Computed values

LDA gives the (110) surface of titanium(III) nitride (TiN) (6.0 Å film) (remark: doubtful: it includes the strain energy of another functional's geometry) a surface formation energy of 3.39 J m⁻².